Relaxed structures from a DFT study of Cu on Si's site at the C core of the Frank partial of vacancy type in SiC (P63mc)

They can include metastable forms and reference structures, such as a clean host or a free molecule. Learned potentials proposed many of the starting structures, and made any amorphous part.

The defect in the dipole's cell (C360CuSi359, charge +1), relaxed in r2SCAN:
720
Lattice="15.9459 -19.0004 0.0069 16.0182 19.0004 0.1043 0 0 12.3107" pbc="T T T"
C 17.712 -11.621 0.036
C 15.939 -9.071 0.034
C 14.211 -6.496 0.035
C 5.343 4.953 0.035
Si 21.257 -10.864 0.059
C 21.254 -8.981 0.06
Si 19.475 -8.423 0.055
Si 24.801 -8.036 0.069
C 19.488 -6.538 0.069
Si 15.994 -5.932 0.057
Si 21.243 -5.859 0.075
C 16.048 -4.062 0.085
C 21.261 -3.994 0.091
Si 12.583 -3.36 0.066
Si 17.81 -3.436 0.097
C 17.886 -1.564 0.133
C 12.733 -1.532 0.133
Si 16.15 -0.938 0.133
Si 21.364 -0.911 0.144
C 8.966 2.852 0.121
Si 5.349 3.02 0.078
C 14.284 3.403 0.134
C 19.485 3.423 0.143
Si 10.723 3.742 0.13
Si 21.241 3.991 0.141
Si 16.026 4.056 0.132
C 10.68 5.598 0.107
Si 7.1 5.772 0.082
C 16.003 5.928 0.112
C 21.268 5.852 0.104
Si 12.453 6.373 0.107
Si 17.765 6.573 0.109
C 7.122 7.671 0.071
C 12.466 8.25 0.092
C 17.766 8.466 0.09
Si 10.659 8.685 0.085
Si 15.99 9.079 0.088
C 10.665 10.564 0.068
Si 11.035 -0.903 0.153
C 11.029 0.891 0.201
C 16.122 0.927 0.161
Si 14.386 1.544 0.16
Si 19.537 1.553 0.205
C 21.272 0.918 0.292
Si 9.219 1.011 0.276
Si 7.991 -5.254 1.436
C 8.04 -3.352 1.35
C 25.254 0.464 1.353
C 16.755 -16.742 1.521
C 13.223 -14.037 1.52
Si 15.02 -13.484 1.54
C 9.727 -11.105 1.52
Si 13.283 -10.828 1.543
C 7.947 -8.398 1.495
Si 11.523 -8.165 1.532
C 11.54 -6.286 1.537
C 6.179 -5.673 1.482
C 2.626 -2.911 1.474
Si 4.456 -2.271 1.462
Si 24.232 -1.102 1.541
C 4.337 -0.394 1.484
Si 0.747 0.33 1.49
Si 27.176 0.531 1.496
Si 2.629 2.904 1.538
C 18.598 -14.174 1.564
Si 20.379 -13.464 1.589
C 15.038 -11.567 1.557
C 20.39 -11.55 1.597
Si 18.598 -10.975 1.581
C 18.598 -9.081 1.589
C 13.272 -8.938 1.552
C 23.927 -8.74 1.608
Si 16.832 -8.451 1.579
Si 22.121 -8.295 1.604
C 16.853 -6.564 1.595
C 22.123 -6.429 1.612
Si 18.619 -5.932 1.609
Si 13.357 -5.848 1.573
Si 23.871 -5.706 1.604
C 18.658 -4.06 1.632
C 13.423 -3.998 1.606
C 23.85 -3.887 1.6
Si 15.204 -3.425 1.626
Si 20.407 -3.4 1.637
Si 9.865 -3.078 1.555
Si 25.502 -2.974 1.597
C 29.108 -2.934 1.58
C 30.866 -0.304 1.577
Cu 6.2 0.484 1.615
C 6.309 2.542 1.572
C 27.354 2.52 1.58
Si 29.173 3.028 1.602
Si 7.992 3.351 1.637
Si 23.869 3.8 1.58
C 8.032 5.249 1.626
C 23.925 5.645 1.592
C 13.363 5.834 1.649
Si 25.746 5.998 1.609
Si 9.769 6.108 1.639
Si 15.12 6.535 1.648
Si 20.409 6.51 1.64
C 9.797 7.987 1.626
Si 7.981 8.385 1.612
C 15.121 8.421 1.631
C 20.414 8.392 1.621
Si 23.99 8.714 1.607
Si 13.328 8.941 1.628
Si 18.654 9.081 1.625
C 13.32 10.84 1.61
C 18.645 10.982 1.611
Si 11.513 11.3 1.606
Si 22.207 11.412 1.604
Si 16.859 11.635 1.609
C 11.499 13.214 1.595
C 16.844 13.553 1.595
Si 13.219 14.088 1.59
Si 18.64 14.178 1.591
Si 14.965 16.756 1.578
C 15.298 -1.559 1.668
C 20.499 -1.541 1.675
C 10.033 -1.25 1.7
Si 13.576 -0.93 1.676
Si 18.742 -0.935 1.677
C 13.559 0.914 1.702
C 18.694 0.929 1.731
Si 11.82 1.491 1.725
Si 16.958 1.562 1.702
C 11.666 3.305 1.673
C 16.888 3.438 1.674
C 22.083 3.361 1.685
Si 13.403 3.984 1.669
Si 18.635 4.057 1.677
C 18.634 5.933 1.651
C 8.81 -0.263 1.853
Si 22.163 1.517 1.871
C 7.536 -0.707 2.344
Si 24.472 1.276 2.838
Si 7.244 -2.57 2.876
C 14.023 -16.689 3.036
Si 8.855 -7.872 3.031
C 8.854 -5.978 2.998
Si 5.329 -4.939 3.018
C 5.381 -2.976 2.991
C 1.672 -0.315 3.031
Si 3.511 0.318 3.002
Si 15.851 -16.089 3.057
C 15.9 -14.164 3.079
Si 17.695 -13.537 3.1
Si 12.373 -13.3 3.06
C 17.711 -11.621 3.116
C 12.38 -11.388 3.078
Si 15.937 -10.964 3.102
Si 21.258 -10.863 3.142
Si 10.635 -10.58 3.062
C 15.939 -9.071 3.112
C 21.254 -8.981 3.14
C 10.607 -8.692 3.065
Si 14.184 -8.373 3.098
Si 19.475 -8.423 3.133
Si 24.801 -8.036 3.147
C 14.211 -6.496 3.112
C 19.488 -6.538 3.147
C 24.804 -6.166 3.143
Si 15.994 -5.932 3.135
Si 10.683 -5.607 3.074
Si 26.525 -5.267 3.14
C 10.745 -3.745 3.106
Si 12.58 -3.361 3.146
Si 22.998 -3.312 3.137
C 26.496 -3.338 3.135
Si 28.157 -2.333 3.114
C 23.16 -1.417 3.111
C 28.048 -0.27 3.061
Si 29.94 0.357 3.108
C 3.558 2.266 3.069
Si 5.358 3.009 3.078
C 24.688 3.093 3.1
Si 26.533 3.323 3.126
C 5.348 4.947 3.135
C 26.593 5.244 3.146
Si 23.067 6.326 3.141
C 23.072 8.2 3.145
C 10.665 10.564 3.147
C 21.307 10.847 3.145
Si 14.176 11.553 3.146
Si 19.544 11.593 3.146
C 14.15 13.494 3.132
C 19.542 13.517 3.132
Si 15.931 14.19 3.13
C 15.9 16.119 3.119
Si 17.723 16.757 3.114
Si 21.243 -5.859 3.153
C 16.048 -4.062 3.162
C 21.261 -3.994 3.169
Si 17.81 -3.436 3.175
C 17.887 -1.564 3.21
C 12.724 -1.532 3.215
Si 11.023 -0.908 3.239
Si 16.15 -0.938 3.209
Si 21.364 -0.91 3.221
C 16.123 0.927 3.237
Si 14.388 1.544 3.234
C 8.959 2.844 3.181
C 14.285 3.403 3.211
C 19.485 3.423 3.221
Si 10.721 3.739 3.201
Si 21.241 3.991 3.218
Si 16.026 4.056 3.21
C 10.678 5.596 3.182
Si 7.102 5.77 3.155
C 16.003 5.929 3.19
C 21.268 5.852 3.182
Si 12.452 6.372 3.185
Si 17.765 6.573 3.187
C 7.122 7.67 3.153
C 12.466 8.249 3.17
C 17.766 8.466 3.168
Si 10.659 8.685 3.162
Si 21.319 8.955 3.156
Si 15.99 9.079 3.167
C 15.976 10.982 3.151
C 11.017 0.885 3.272
Si 19.537 1.553 3.282
C 21.272 0.918 3.37
Si 9.204 1.004 3.352
C 8.046 -3.389 4.447
C 25.254 0.464 4.432
Si 7.997 -5.273 4.523
C 2.639 -2.887 4.55
Si 4.471 -2.289 4.53
Si 6.163 0.408 4.494
C 16.76 -16.743 4.597
C 18.6 -14.179 4.641
C 13.223 -14.037 4.598
Si 15.019 -13.484 4.617
C 15.038 -11.567 4.635
C 9.727 -11.105 4.597
Si 13.283 -10.828 4.621
C 13.272 -8.938 4.63
C 7.948 -8.398 4.573
Si 11.523 -8.167 4.609
C 11.541 -6.288 4.615
C 6.179 -5.678 4.561
Si 9.858 -3.067 4.643
Si 24.231 -1.102 4.619
C 4.429 -0.327 4.562
Si 0.756 0.332 4.562
Si 27.176 0.531 4.574
C 6.292 2.362 4.635
Si 2.634 2.9 4.601
Si 20.379 -13.47 4.667
C 20.39 -11.556 4.68
Si 18.598 -10.977 4.661
C 18.599 -9.083 4.667
C 23.927 -8.742 4.686
Si 16.832 -8.452 4.657
Si 22.122 -8.295 4.682
C 16.854 -6.565 4.673
C 22.124 -6.43 4.69
Si 18.619 -5.932 4.687
Si 13.358 -5.849 4.651
Si 23.871 -5.706 4.682
C 18.658 -4.061 4.709
C 13.425 -3.999 4.684
C 23.85 -3.887 4.678
Si 15.206 -3.426 4.703
Si 20.407 -3.4 4.714
Si 25.502 -2.974 4.675
C 29.11 -2.933 4.659
C 15.3 -1.56 4.744
C 30.873 -0.303 4.656
C 27.354 2.521 4.658
Si 29.173 3.028 4.679
Si 8.014 3.313 4.708
C 11.664 3.304 4.746
Si 23.868 3.8 4.658
Si 13.403 3.984 4.745
C 8.018 5.215 4.701
C 23.925 5.645 4.669
C 13.363 5.834 4.727
C 18.634 5.933 4.729
Si 25.746 5.998 4.686
Si 9.77 6.097 4.715
Si 15.12 6.535 4.726
Si 20.409 6.51 4.718
C 9.794 7.979 4.703
Si 7.98 8.383 4.69
C 15.12 8.421 4.709
C 20.414 8.393 4.699
Si 23.99 8.714 4.685
Si 13.328 8.941 4.705
Si 18.654 9.081 4.703
C 13.32 10.84 4.689
C 18.645 10.982 4.688
Si 11.513 11.3 4.684
Si 22.205 11.409 4.682
Si 16.862 11.638 4.686
C 11.499 13.214 4.673
C 16.849 13.562 4.672
Si 13.22 14.089 4.667
Si 18.648 14.183 4.667
Si 14.968 16.757 4.655
C 20.499 -1.541 4.753
C 10.004 -1.226 4.801
Si 13.578 -0.93 4.752
Si 18.742 -0.935 4.754
C 13.561 0.915 4.774
C 18.694 0.929 4.809
Si 11.822 1.49 4.796
Si 16.958 1.562 4.779
C 16.888 3.438 4.752
C 22.083 3.361 4.762
Si 18.635 4.057 4.755
Si 22.163 1.517 4.949
C 8.803 -0.173 4.964
C 7.429 -0.675 5.274
Si 7.219 -2.548 5.91
Si 24.471 1.276 5.915
C 14.026 -16.689 6.113
Si 15.853 -16.089 6.134
Si 12.373 -13.3 6.138
Si 10.635 -10.581 6.14
C 10.607 -8.694 6.143
Si 8.857 -7.876 6.111
C 8.858 -5.985 6.079
Si 5.33 -4.944 6.096
C 5.372 -2.976 6.066
C 1.692 -0.312 6.105
C 28.05 -0.27 6.139
Si 3.507 0.337 6.109
C 15.9 -14.166 6.157
Si 17.695 -13.541 6.176
C 17.711 -11.625 6.193
C 12.38 -11.389 6.155
Si 15.937 -10.965 6.179
Si 21.259 -10.867 6.219
C 15.94 -9.072 6.19
C 21.256 -8.985 6.218
Si 14.185 -8.374 6.175
Si 19.476 -8.425 6.211
Si 24.801 -8.037 6.225
C 14.212 -6.497 6.19
C 19.489 -6.54 6.224
C 24.805 -6.167 6.221
Si 15.995 -5.933 6.212
Si 21.243 -5.859 6.23
Si 10.686 -5.607 6.15
Si 26.526 -5.266 6.218
C 16.049 -4.062 6.239
C 21.261 -3.995 6.246
C 10.749 -3.743 6.181
Si 12.584 -3.361 6.224
Si 22.998 -3.312 6.215
C 26.496 -3.338 6.212
Si 28.158 -2.332 6.192
C 23.16 -1.417 6.189
Si 29.944 0.358 6.185
C 3.554 2.263 6.151
Si 5.346 2.97 6.173
C 24.687 3.093 6.177
Si 26.533 3.323 6.203
C 5.36 4.905 6.2
C 26.593 5.244 6.224
Si 7.105 5.756 6.232
Si 23.067 6.326 6.218
C 7.123 7.658 6.228
C 12.465 8.249 6.247
C 23.072 8.2 6.222
C 17.766 8.467 6.245
Si 10.658 8.682 6.24
Si 21.319 8.955 6.234
Si 15.99 9.08 6.244
C 10.665 10.562 6.224
C 21.307 10.847 6.224
C 15.977 10.984 6.228
Si 14.177 11.554 6.224
Si 19.544 11.593 6.224
C 14.152 13.496 6.209
C 19.542 13.519 6.21
Si 15.934 14.192 6.208
C 15.907 16.123 6.196
Si 17.729 16.759 6.195
Si 17.81 -3.437 6.252
C 17.887 -1.564 6.287
C 12.733 -1.533 6.291
Si 11.037 -0.904 6.314
Si 16.151 -0.938 6.286
Si 21.364 -0.91 6.299
C 16.123 0.927 6.313
Si 14.388 1.544 6.311
C 8.962 2.842 6.267
C 14.283 3.403 6.288
C 19.484 3.423 6.299
Si 10.728 3.742 6.28
Si 21.241 3.991 6.296
Si 16.026 4.056 6.287
C 10.678 5.595 6.26
C 16.003 5.928 6.268
C 21.268 5.852 6.26
Si 12.453 6.372 6.262
Si 17.766 6.573 6.264
C 11.052 0.891 6.355
C 21.272 0.918 6.448
Si 9.255 1.012 6.428
Si 19.537 1.553 6.36
C 8.042 -3.367 7.507
C 25.253 0.464 7.508
C 6.181 -5.673 7.638
Si 7.997 -5.262 7.593
C 2.641 -2.885 7.63
Si 4.472 -2.295 7.617
Si 0.765 0.334 7.645
C 16.762 -16.743 7.675
C 18.601 -14.182 7.718
C 13.223 -14.037 7.675
Si 15.019 -13.484 7.695
Si 20.385 -13.489 7.743
C 15.037 -11.568 7.713
C 9.726 -11.106 7.675
Si 18.6 -10.983 7.736
Si 13.283 -10.828 7.699
C 18.601 -9.087 7.744
C 13.273 -8.938 7.708
Si 16.833 -8.454 7.734
C 7.947 -8.4 7.651
Si 11.524 -8.166 7.687
C 11.542 -6.287 7.692
Si 13.359 -5.849 7.729
Si 9.861 -3.069 7.714
C 29.112 -2.932 7.736
Si 24.231 -1.102 7.697
C 4.441 -0.326 7.652
C 30.88 -0.302 7.731
Si 6.172 0.402 7.663
Si 27.176 0.532 7.651
C 6.299 2.344 7.724
C 27.354 2.521 7.735
Si 2.63 2.902 7.692
Si 23.868 3.8 7.735
C 23.924 5.645 7.747
Si 13.221 14.09 7.745
Si 18.649 14.183 7.747
Si 14.971 16.758 7.733
C 20.395 -11.57 7.751
C 23.927 -8.745 7.763
Si 22.122 -8.295 7.759
C 16.855 -6.566 7.75
C 22.125 -6.43 7.767
Si 18.619 -5.933 7.764
Si 23.871 -5.706 7.759
C 18.658 -4.061 7.787
C 13.426 -3.999 7.761
C 23.849 -3.887 7.755
Si 15.207 -3.426 7.781
Si 20.407 -3.4 7.792
Si 25.502 -2.974 7.753
C 15.303 -1.56 7.822
C 20.499 -1.541 7.83
Si 13.583 -0.929 7.83
Si 18.742 -0.935 7.832
Si 29.174 3.028 7.757
Si 8.022 3.313 7.796
C 11.665 3.307 7.828
C 16.887 3.438 7.83
C 22.083 3.361 7.84
Si 13.404 3.986 7.824
Si 18.635 4.057 7.833
C 8.017 5.212 7.782
C 13.363 5.835 7.805
C 18.634 5.933 7.807
Si 25.746 5.998 7.764
Si 9.77 6.096 7.795
Si 15.121 6.536 7.804
Si 20.409 6.51 7.796
C 9.794 7.977 7.781
Si 7.98 8.379 7.767
C 15.121 8.422 7.786
C 20.414 8.393 7.777
Si 23.99 8.713 7.763
Si 13.328 8.941 7.783
Si 18.654 9.082 7.781
C 13.321 10.84 7.766
C 18.646 10.984 7.766
Si 11.513 11.299 7.761
Si 22.207 11.411 7.76
Si 16.862 11.638 7.764
C 11.5 13.214 7.75
C 16.851 13.563 7.75
C 10.024 -1.232 7.87
C 13.571 0.915 7.856
C 18.693 0.929 7.886
Si 11.837 1.495 7.88
Si 16.957 1.562 7.857
C 8.824 -0.212 7.997
Si 22.162 1.517 8.026
C 7.489 -0.696 8.319
Si 7.23 -2.546 8.997
Si 24.471 1.276 8.993
C 5.377 -2.967 9.147
C 14.025 -16.689 9.19
Si 15.852 -16.089 9.214
C 15.9 -14.165 9.233
Si 12.373 -13.3 9.215
C 12.38 -11.389 9.233
Si 10.635 -10.581 9.217
C 10.607 -8.693 9.22
Si 8.857 -7.874 9.187
C 8.857 -5.981 9.152
Si 10.686 -5.606 9.227
Si 5.332 -4.94 9.176
C 1.697 -0.311 9.185
C 28.049 -0.269 9.214
Si 3.516 0.342 9.22
C 3.555 2.264 9.236
Si 17.694 -13.54 9.256
C 17.711 -11.625 9.269
Si 15.937 -10.965 9.256
Si 21.259 -10.866 9.292
C 15.94 -9.072 9.267
C 21.256 -8.984 9.293
Si 14.185 -8.374 9.253
Si 19.476 -8.425 9.288
Si 24.801 -8.037 9.301
C 14.212 -6.497 9.268
C 19.489 -6.54 9.302
C 24.805 -6.167 9.297
Si 15.995 -5.933 9.29
Si 21.243 -5.859 9.308
Si 26.526 -5.266 9.295
C 16.049 -4.062 9.317
C 21.261 -3.994 9.324
C 10.749 -3.743 9.256
Si 12.584 -3.361 9.3
Si 17.81 -3.437 9.33
Si 22.997 -3.312 9.293
C 26.496 -3.338 9.289
Si 28.158 -2.333 9.269
C 23.16 -1.417 9.266
Si 29.942 0.358 9.261
Si 5.347 2.96 9.282
C 24.688 3.093 9.255
Si 26.533 3.323 9.281
C 5.361 4.9 9.279
C 26.593 5.244 9.302
C 10.677 5.595 9.339
Si 7.105 5.756 9.314
C 16.003 5.929 9.345
C 21.268 5.852 9.337
Si 23.067 6.326 9.296
Si 12.453 6.372 9.341
Si 17.766 6.574 9.342
C 7.123 7.658 9.305
C 12.465 8.249 9.325
C 23.072 8.2 9.301
C 17.766 8.467 9.323
Si 10.658 8.682 9.318
Si 21.319 8.955 9.312
Si 15.99 9.081 9.322
C 10.664 10.562 9.301
C 21.307 10.848 9.301
C 15.977 10.985 9.306
Si 14.177 11.554 9.302
Si 19.545 11.594 9.302
C 14.153 13.496 9.287
C 19.544 13.522 9.288
Si 15.934 14.193 9.287
C 15.907 16.123 9.275
Si 17.73 16.76 9.279
C 17.888 -1.564 9.365
C 12.735 -1.532 9.367
Si 11.04 -0.903 9.393
Si 16.152 -0.938 9.365
Si 21.364 -0.91 9.376
C 11.044 0.893 9.425
C 16.124 0.927 9.394
Si 14.391 1.545 9.393
Si 19.536 1.553 9.438
C 8.955 2.84 9.352
C 14.284 3.403 9.367
C 19.484 3.423 9.376
Si 10.726 3.741 9.362
Si 21.241 3.991 9.374
Si 16.027 4.056 9.365
C 21.271 0.918 9.525
Si 9.243 1.008 9.517
C 8.048 -3.379 10.58
C 25.254 0.464 10.586
C 7.948 -8.397 10.728
C 6.181 -5.675 10.716
Si 7.998 -5.267 10.67
C 2.639 -2.884 10.709
Si 4.471 -2.282 10.706
Si 0.75 0.333 10.722
Si 27.176 0.531 10.728
C 16.759 -16.742 10.752
C 18.599 -14.178 10.794
C 13.223 -14.037 10.753
Si 15.019 -13.484 10.773
Si 20.378 -13.47 10.818
C 15.038 -11.567 10.79
C 20.39 -11.555 10.821
C 9.727 -11.105 10.753
Si 18.598 -10.977 10.812
Si 13.283 -10.828 10.776
C 18.599 -9.083 10.821
C 13.272 -8.938 10.785
C 23.927 -8.742 10.839
Si 16.832 -8.452 10.812
Si 22.121 -8.295 10.836
Si 11.523 -8.166 10.764
C 16.854 -6.565 10.828
C 22.124 -6.43 10.844
C 11.541 -6.288 10.769
Si 18.619 -5.932 10.842
Si 13.358 -5.848 10.806
Si 23.871 -5.706 10.837
C 13.425 -3.998 10.838
C 23.849 -3.887 10.833
Si 9.861 -3.064 10.789
Si 25.502 -2.974 10.83
C 29.109 -2.933 10.813
Si 24.231 -1.102 10.774
C 4.418 -0.318 10.764
C 30.869 -0.303 10.804
C 6.286 2.372 10.837
C 27.354 2.521 10.812
Si 2.631 2.902 10.782
Si 29.173 3.028 10.834
Si 23.869 3.8 10.813
C 23.925 5.645 10.825
Si 25.746 5.998 10.842
Si 7.98 8.383 10.845
Si 23.991 8.714 10.841
C 13.32 10.84 10.843
C 18.646 10.983 10.843
Si 11.513 11.3 10.838
Si 22.207 11.411 10.838
Si 16.862 11.638 10.842
C 11.499 13.214 10.827
C 16.85 13.563 10.828
Si 13.22 14.089 10.823
Si 18.649 14.185 10.827
Si 14.967 16.757 10.811
C 18.658 -4.06 10.864
Si 15.206 -3.425 10.859
Si 20.407 -3.4 10.87
C 15.302 -1.56 10.899
C 20.499 -1.541 10.909
C 10.021 -1.225 10.94
Si 13.582 -0.93 10.908
Si 18.742 -0.935 10.911
C 13.562 0.915 10.934
Si 16.958 1.562 10.936
Si 8.014 3.316 10.89
C 11.665 3.306 10.907
C 16.888 3.438 10.908
C 22.083 3.361 10.918
Si 13.403 3.985 10.902
Si 18.635 4.057 10.911
C 8.016 5.217 10.862
C 13.363 5.834 10.882
C 18.634 5.933 10.884
Si 9.769 6.098 10.875
Si 15.121 6.535 10.881
Si 20.409 6.51 10.874
C 9.794 7.979 10.859
C 15.12 8.421 10.864
C 20.414 8.393 10.855
Si 13.328 8.941 10.861
Si 18.654 9.082 10.858
C 18.694 0.929 10.965
Si 11.824 1.493 10.962
C 8.818 -0.179 11.073
Si 22.163 1.517 11.104
Si 6.085 0.469 11.15
C 7.459 -0.703 11.34
Si 7.219 -2.541 12.045
Si 24.472 1.276 12.07
C 8.855 -5.978 12.233
C 5.375 -2.978 12.222
C 14.024 -16.689 12.268
Si 15.851 -16.089 12.292
C 15.9 -14.164 12.311
Si 17.696 -13.537 12.334
Si 12.373 -13.3 12.293
C 12.38 -11.388 12.311
Si 15.937 -10.964 12.334
Si 10.635 -10.58 12.295
C 10.607 -8.692 12.298
Si 14.184 -8.373 12.331
Si 8.856 -7.872 12.266
Si 10.685 -5.607 12.303
Si 5.329 -4.937 12.252
C 10.748 -3.746 12.33
Si 28.157 -2.333 12.347
C 23.16 -1.417 12.344
C 1.654 -0.314 12.256
C 28.048 -0.27 12.292
Si 3.477 0.319 12.322
Si 29.94 0.357 12.339
C 3.549 2.27 12.319
C 24.688 3.093 12.333
C 24.804 -6.166 12.375
Si 26.525 -5.267 12.373
Si 22.998 -3.313 12.37
C 26.496 -3.338 12.367
Si 26.533 3.323 12.358
C 26.593 5.244 12.379
Si 23.067 6.327 12.374
C 23.072 8.2 12.378
Si 21.319 8.956 12.389
C 21.307 10.848 12.379
C 15.976 10.982 12.383
Si 14.176 11.553 12.379
Si 19.544 11.593 12.38
C 14.15 13.493 12.364
C 19.542 13.517 12.365
Si 15.931 14.189 12.365
C 15.899 16.118 12.352
Si 17.72 16.757 12.359
